DFT results

| Formula | Symmetry | Case | Theory | Remark | Result |
|---|---|---|---|---|---|
| SiC | F-43m | cleavage on the (111) plane, cut between atomic planes 1.89 Å apart, with Si outermost on one side and C on the other | r²SCAN | on a k-mesh that may miss the band edges | calculated energy gap E$_{g}$ with the separation across the cleavage plane rigidly increased by 1.05 Å 0.38 eV; calculated energy gap E$_{g}$ with the separation across the cleavage plane rigidly increased by 1.4 Å 0.20 eV; calculated energy gap E$_{g}$ with the separation across the cleavage plane rigidly increased by 1.9 Å 0.31 eV; calculated energy gap E$_{g}$ with the separation across the cleavage plane rigidly increased by 2.6 Å 0.50 eV; calculated energy gap E$_{g}$ with the separation across the cleavage plane rigidly increased by 3.6 Å 0.39 eV |
| gas-phase ion-pair formation e⁻ + Mo(EtCp)(CO)(NO) → Mo(EtCp)(NO)⁻ + CO⁺ + e⁻ | - | - | B2GP-PLYP-D3(BJ)//ωB97X-D3(BJ) | not checked against measurements; the double hybrid and the other functionals disagree; spin-contaminated | thermochemical threshold E$_{th}$(0 K) 15.81 eV |
| amorphous SiO$_{2}$ structure of typical density obtained via bond-switching moves | - | reaction Si-O + H2O → Si-OH + H-O of one molecule with one Si-O bond, local geometry of one site selected for a low transition state: Si–O 1.62 Å, Si–O–Si 122°, 4 O nearest neighbours at the attacked Si, 2 Si at the leaving O | r²SCAN on r²SCAN+rVV10 geometries | barely checked against measurements; the glass is a bond-switching model; probably about 0.2 eV too low, to judge by coupled cluster on molecules; the attacked bond doesn't fully break | TS energy (relative to the isolated molecule and bare glass) 0.48 eV; activation energy relative to the molecule's lowest-energy state next to the bond 0.89 eV |
| ordered Hf$_{0.5}$Zr$_{0.5}$O$_{2}$ | Pc | Co atom occupying a Hf lattice site, atomically ordered alloy, global-minimum geometry for each charge state q | HSE06 | the supercell may bias an open shell's anisotropy; not checked against measurements | lowest principal elastic dipole moment at charge -3 and E$_{F}$ = E$_{v}$ (positive sign: defect expands the lattice) 1.7 eV; middle eigenvalue of the elastic dipole tensor, charge state -3, E$_{F}$ at the valence band maximum (positive for lattice expansion) 10.8 eV; P$_{max}$(q = -3, E$_{F}$ = E$_{VBM}$), largest eigenvalue of the elastic dipole tensor (positive = expansion) 14.1 eV |
| the Σ9 (552)/(-1-12)[1-10] asymmetric tilt grain boundary in fcc Ir | - | - | r²SCAN | - | r$_{max}$ of interstitial sites (site centre to nearest nucleus) 2.12 Å |
| Mo in place of one Pd atom 1.9 Å below the Pd(100) surface | - | - | RPBE on rescaled rev-vdW-DF2 geometries | the same calculation in rev-vdW-DF2 missed its lab check on pure metals | substitution energy of Mo for Pd relative to bulk Mo and bulk Pd -1.27 eV; segregation energy relative to the equivalent site 3.9 Å below the surface (negative if this site is favored) -0.11 eV |
| La-doped tetragonal (P42/nmc) Hf$_{0.5}$Zr$_{0.5}$O$_{2}$ with La on 12.5% of cation sites and compensating vacancies on 3.12% of O sites | - | relaxed lattice parameters and positions (zero stress), one Hf$_{14}$Zr$_{14}$La$_{4}$O$_{62}$ SQS, no configurational averaging | PBEsol | not checked against measurements; the tetragonal cell is distorted, and is tetragonal only on average | mean high-frequency relative permittivity 5.27 |
| O vacancy near the amorphous Al$_{2}$O$_{3}$/amorphous InGaZnO$_{4}$ interface | - | distance to interface 2 = 3.9 Å, in a-InGaZnO$_{4}$, nearest neighbors 3 × Ga, 1 × Zn | HISS | one site in one model; not converged with the cell's size; an unsure charge correction; a lower structure may be missing; the same calculation in HSE06 missed its lab check | effective correlation energy U_eff at charge state +1 -1.18 eV |
| protolytic elimination of H$_{2}$ from SiH$_{2}$Cl$_{2}$ + (CH$_{3}$)$_{3}$CNH$_{2}$ to form SiHCl$_{2}$NHC(CH$_{3}$)$_{3}$ in the gas phase | - | - | transition-state theory with Eckart tunneling on r²SCAN-D4//ωB97X-D3(BJ) | the same calculation in ωB97M-V missed its lab check on rates | log10 of the bimolecular rate constant in cm³/(molecule·s) at 100 °C (high-pressure limit) -30.7; log10 of the bimolecular rate constant in cm³/(molecule·s) at 200 °C (high-pressure limit) -27.6; log10 of the bimolecular rate constant in cm³/(molecule·s) at 300 °C (high-pressure limit) -25.5; log10 of the bimolecular rate constant in cm³/(molecule·s) at 400 °C (high-pressure limit) -24.0 |
| the reaction MoO(OH)* → MoO* + OH* on Mo/Si-terminated tetragonal MoSi2(110) | - | - | rev-vdW-DF2 | - | d(Mo–O) at the transition state for the bond being cleaved 2.79 Å; TS imaginary mode frequency with a frozen slab (absolute value) 73 cm⁻¹; q$_{Bader}$(ads) at the TS -0.93 e; ZPVE correction to the forward barrier height -0.03 eV |
| clean Ru(0001) vs. amorphous SiO$_{2}$ with 4.1 OH/nm² | - | initial uptake of tricarbonyl(trimethylenemethane)ruthenium after the inhibitor thiophene (100 Pa; a full layer wherever it stays), precursor partial pressure 10 Pa | transition-state theory on rev-vdW-DF2//r²SCAN+rVV10 (no better than guessing on published processes) | this method missed its lab check on sticking probabilities; first steps on ideal surfaces, not a film's selectivity; one patch of a glass that a learned potential made; the reference surface relaxed to a lower form; the slab has a lower form; this approach missed its lab check on selectivity; uptake on Ru(0001) may be too high | base-10 logarithm of the uptake rate on Ru(0001) relative to SiO$_{2}$ at 150 °C 3.2 |
| free pair of neutral gallium and iodine atoms | - | lowest state identified, atoms colliding head-on, vs. initial relative kinetic energy | scalar-relativistic MP2 | not checked against measurements | distance of closest approach at 1 eV 1.877 Å; distance of closest approach at 3 eV 1.801 Å; distance of closest approach at 10 eV 1.635 Å; distance of closest approach at 30 eV 1.410 Å; distance of closest approach at 100 eV 1.129 Å; distance of closest approach at 300 eV 0.894 Å |
| bare Ru(0001) surface | - | reaction MoCl5 → MoCl4* + Cl* at a full inhibitor layer of butylphosphonic acid (bound by BuPO3H2 → PC4H10O3* + ½ H2; 5.7 per nm²), surface cell area 1.57 nm², p = 10 Pa | transition-state theory on rev-vdW-DF2//r²SCAN+rVV10 | not checked against measurements; each molecule is taken to wait as the bound ion; from a constrained structure, not a true saddle; the adsorbed precursor is ionized, so this holds only at about one per cell; the inhibitors move aside, over an unknown barrier; the reference layer relaxed to a lower form; with estimated vibrations | log10 of the surface reaction rate constant relative to the adsorbed state, k in s⁻¹, T = 400 °C -33.4 |
| isobutene adsorbed on hydroxylated α-Al2O3(0001), with 15.3 bridging OH per nm² | - | 0.73 intact molecules per nm² | HSE06-D3//r²SCAN+rVV10 | not checked against measurements | adsorption energy (negative if bound) -0.55 eV |
| Hf$_{0.5}$Zr$_{0.5}$O$_{2}$:Ti (Pca2₁, Ti on 9.38% of cation sites) | - | stress-free, one Zr$_{15}$Hf$_{14}$Ti$_{3}$O$_{64}$ SQS, monodomain, 1 = long axis, 3 = polarization direction with fluorite as the nonpolar reference | LDA | not checked against measurements | elastic modulus C44 86 GPa; elastic modulus C55 88 GPa; elastic modulus C66 131 GPa |
| the gas-phase reaction WH6 + NH3 → WH5(NH2) + H2 | - | - | transition-state theory on r²SCAN-D4//PBE0-D3(BJ) | not checked against measurements; the reactants first form a complex; the barrier from the reactants' complex may be much higher | lg(k′/s⁻¹) at 200 °C and 100 Pa coreactant partial pressure, pseudo-first-order 4.5; lg(k′/s⁻¹) at 300 °C and 100 Pa coreactant partial pressure, pseudo-first-order 4.3; lg(k′/s⁻¹) at 400 °C and 100 Pa coreactant partial pressure, pseudo-first-order 4.1 |
| gaseous CoCp(OH2)⁻ | - | doublet, rearranged, anion of: aqua(cyclopentadienyl)cobalt | ωB97X-D3(BJ) | - | ZPVE 2.836 eV |
| amorphous In-Ga-Zn oxide (In:Ga:Zn = 3:2:1) | - | O atom (bonded to 3 In and 1 Ga at 1.94 to 2.24 Å), defect-free, quenched sample 2 | LAK on r²SCAN geometries | such values missed their lab check; a learned potential made the glass | ¹⁷O C_Q 2.20 MHz |
| 5-atom antimony nucleus on the surface of monolayer MoS$_{2}$ | - | no reaction with the surface | PBEsol | the same calculation in r2SCAN+rVV10 missed its lab check | energy of the heaped or upright form less the flat-lying form -1.01 eV |
| clean Mo(110) vs. amorphous SiO$_{2}$ with 4.1 OH/nm² | - | initial uptake of MoO2Br2 after the inhibitor acetylacetone (enol) (100 Pa; a full layer wherever it stays), precursor partial pressure 10 Pa | transition-state theory on r²SCAN+rVV10 (no better than guessing on published processes) | this method missed its lab check on sticking probabilities; first steps on ideal surfaces, not a film's selectivity; one patch of a glass that a learned potential made; the limits are for a further step that takes 1 s or no time; the slab has a lower form; this approach missed its lab check on selectivity; uptake on Mo(110) is rough | lower estimate of log10 of the relative uptake rate, Mo(110) vs. SiO$_{2}$, at T = 250 °C -0.6; lower estimate of log10 of the relative uptake rate, Mo(110) vs. SiO$_{2}$, at T = 400 °C -3.0; lower estimate of log10 of the relative uptake rate, Mo(110) vs. SiO$_{2}$, at T = 550 °C -4.9; log10(uptake rate on Mo(110) / uptake rate on SiO$_{2}$) at 250 °C, upper limit 1.9; log10(uptake rate on Mo(110) / uptake rate on SiO$_{2}$) at 400 °C, upper limit 1.7; log10(uptake rate on Mo(110) / uptake rate on SiO$_{2}$) at 550 °C, upper limit 1.4 |
| silicon carbodiimide nitride | Aea2 | Gd atom occupying a Si lattice site, Δμ_Gd = -4.99 eV, Δμ_Si = -2.98 eV, relative to the elemental phases | r²SCAN with HSE06 band edges + a polaron self-interaction correction | the host itself is unstable; the chemical potentials are unsure; not converged with the cell's size; the guest's 4f shell is frozen; not checked against measurements | formation energy (charge 0, Fermi level at VBM) 3.69 eV |
| acetylacetone (enol) adsorbed on fluorinated monoclinic HfO2(001), with 7.6 bridging F per nm² | - | 0.95 intact molecules per nm² | RPA@PBEsol//r²SCAN+rVV10 | not checked against measurements; one of several forms of this termination; the surface is metastable, as it has a lower form | adsorption energy (negative if bound) -1.38 eV |
| reaction Ti(N(CH3)2)(Cp)* → Ti(Cp)* + N(CH3)2* on Al-terminated Al3Ti(110) | - | - | harmonic transition-state theory on r²SCAN+rVV10//rev-vdW-DF2 | the same calculation in rev-vdW-DF2 missed its lab check on barriers; the program warned about an electronic state | log10 k$_{f}$(200 °C) in s⁻¹ 4.7; log10 k$_{f}$(300 °C) in s⁻¹ 6.2; log10 k$_{f}$(400 °C) in s⁻¹ 7.2; base-10 logarithm of the per-site reverse rate constant in s⁻¹ at 300 °C and unit coverages 3.6 |
| fcc Rh Σ27 (1 $\bar{4}$ 1)/($\bar{1}$1 $\bar{4}$ 5) asymmetric grain boundary (θ = 35.4°) with interstitial O | - | site ranked 104 of 146 by stability with a machine-learned interatomic potential (1 = most stable), 1.09 solute atoms/nm² | r²SCAN | not checked against measurements | binding energy relative to the solute's most stable bulk Rh site, negative when bound -0.63 eV |